Simulation summary

* wurtzite AlP in P63mc, (10-10) surface, 10.0 Å film: LDA surface energy per unit area 0.96 J m-2
* B2 TiZn(110), 6.6 Å thick: PBE (remark: doubtful: it includes the strain energy of another functional's geometry) surface energy per unit area 1.83 J m-2
* zinc-blende CTa(110), 3.4 Å thick: r²SCAN surface energy per unit area 2.56 J m-2 [expt.: CTa (phase not stated): mean surface energy 1.29 J/m² (1373 K)]
* NbO<sub>4</sub>Ti(100) in Cmmm, #65, 13.2 Å thick: SevenNet-l3i5 (machine-learned potential) surface energy per unit area 0.61 J m-2